{"formula": "B3NP2", "sg": "Imm2, no. 44", "xc": "DFT-LDA", "computed lowest direct bandgap [eV]": 0.953}
{"formula": "CdZn6O7", "sg": "Imm2", "case": "+2.4% biaxial strain in the (010) plane", "xc": "MACE-MPA-0 (machine-learned potential)", "volume [A^3/atom]": 13}
{"formula": "PbPtCo2O4", "sg": "P2/m, no. 10", "xc": "GGA-PBEsol", "volume [A^3/atom]": 11}
{"formula": "ScPb2NbO6", "sg": "Pmm2", "case": "-3% biaxial strain in the (010) plane, other dimensions held", "xc": "GGA-PBE", "harmonic average of the effective mass of holes over crystal directions [m₀]": 0.436}